Simulation summary

Within PET-MAD-S 1.6 (machine-learned potential), a neutral tungsten vacancy (V_W) in tungsten hemiboride (I4/mcm) (24-atom cell, W-rich) is found to have a formation energy E_f of 2.61 eV. Within mBEEF, the (100) surface of InGaWO6 (P-421m) (9.4 Å film) is found to have a theoretical E_gap of 2.07 eV.